With r²SCAN+rVV10, we obtain for the band of the Si-O stretch of OH bonded to Ga and Si (one mode per cell) at the reacting site before the step Ga-O-H* + HfCl4 → Ga-O-HfCl3* + HCl (earlier: GaMe3 binds at O-H and loses Me as CH4, then H2O replaces the grafted group's Me with OH, releasing CH4 (twice)) on Q³ α-cristobalite SiO2(101) surface (4.9 SiOH nm⁻²) (simulation cell of 1.6 nm²) (remark: not checked against measurements) an out-of-plane IR intensity per cell of 11 km/mol.

With CCSD(T)//ωB97X-D3(BJ), we obtain for the gas-phase dissociative ionization e⁻ + Al(EtCp)Me → Al(EtCp) + CH3⁺ + 2 e⁻ (remark: not checked against measurements) a 0 K thermochemical threshold energy of 10.82 eV.

With r²SCAN+rVV10, we obtain for the reaction HCl(g) → HCl(surface, split or whole) on β-Si3N4(10-10) with 4.5 NH2 and 4.5 NH per nm², after adsorbing 4.5 HCl per nm² (1.32 nm² cell) (remark: not checked against measurements) an average reaction energy from zero to this coverage of -1.23 eV and a coverage-averaged reaction energy, 3.0 nm⁻² → this coverage of -1.08 eV.

With ωB97M-V/SMD//B3LYP-D4, we obtain for the cleavage of the In–O bond by aqueous OH⁻ in the In(OH)2(H2O)-OIn(OH)2(H2O) cluster model of In2O3 (1 M etchant, +3 explicit H2O, hydrolytic cleavage) (remark: this method missed its lab check; the change with temperature is unreliable; the metal has fewer neighbors than in many solids, so may react far more easily than its film; the metal may hold too few waters; ωB97M-V's barriers on metals are below measured ones; forms with a further bridge, which can be much lower, were left out) a free energy of activation ΔG_act (80 °C, max. rise from reactants or any prior minimum) of 33.2 kJ/mol and a decadic logarithm of the Eyring–Polanyi rate per bond in s⁻¹ at 80 °C with etchant at 1 mol dm⁻³ of 8.0.

Calculations on interstitial H in amorphous In-Ga-Mg oxide (In:Ga:Mg = 1:1:1) (mean over sites) with r2SCAN (remark: a learned potential made the glass; probably too shallow; leaves out levels buried in the valence band, so may be too shallow) yield a position of the filled H Kohn–Sham state relative to the CBM at charge -1 of -1.57 eV.

Calculations on C on O's site with added H near the interface of amorphous HfO2 on amorphous In3GaZn2O8 (2.5 Å into the amorphous In3GaZn2O8 from interface 1) with HISS (remark: one site in one model; a metastable level in HSE06; the glass itself may hold the carrier; includes a wider rearrangement of the stack; the same calculation in HSE06 missed its lab check) yield a defect level (+2/+1) above EV of a-In3GaZn2O8 of 3.10 eV.

With PBE0-D3(BJ) on r²SCAN+rVV10 geometries, we obtain for one N2 molecule in amorphous WO3 (at one cell's lowest site, centred 2.48 Å from the nearest atom of the undisturbed glass, closest contact N to W 2.66 Å) (remark: not checked against measurements; a learned potential made the glass; bonds of the glass change; its cells are open ones, with large voids; counted from a lower form of the glass) a solution energy (relative to the free gas, negative if bound) of -0.18 eV.

Calculations on the reaction of adsorbed Al(C2H5)2 with adsorbed CuCl to form adsorbed Al(C2H5)2Cl and an adsorbed copper atom on Al/Cu-terminated θ-CuAl2(101) with harmonic transition-state theory on r²SCAN+rVV10//rev-vdW-DF2 (remark: the same calculation in rev-vdW-DF2 missed its lab check on barriers; the saddle is only one stage's, and another may be higher; DFT didn't follow the whole path) yield a log10(kf/s⁻¹) at 200 °C, per site at unit coverages of 11.6, a log10(kf/s⁻¹) at 300 °C, per site at unit coverages of 11.6, a log10(kf/s⁻¹) at 400 °C, per site at unit coverages of 11.7 and a 300 °C reverse rate constant per site at unit coverages, log10(k/s⁻¹) of 9.3.